DFT results

HSE06+D3 run on Mo2 Rh1 Te4 (P-1) finished: D_calc = 8.36 g/cm³
r2SCAN+rVV10 run on Bi2 Si1 Ta3 (Cm) finished: D_calc = 11.87 g/cm³, energy above the convex hull of competing phases = 91 meV atom⁻¹, cohesive energy per atom = 6.06 eV atom⁻¹, total DOS at the Fermi energy = 0.48 per eV per atom
r2SCAN run on yttrium oxide (I-42d) finished: D_calc = 4.93 g/cm³, energy above the convex hull of competing phases = 139 meV atom⁻¹, cohesive energy per atom = 7.08 eV atom⁻¹ [observed: Y2O3 (Ia-3): cohesive energy = 6.92 eV per atom; Y2O3 (cubic, Ia-3): density = 5.03 g/cm³ (theoretical density)]
r2SCAN+rVV10 run on ZnTiSb2O6 (P2/c) finished: D_calc = 5.61 g/cm³, energy above the convex hull of competing phases = 33 meV atom⁻¹, cohesive energy per atom = 4.97 eV atom⁻¹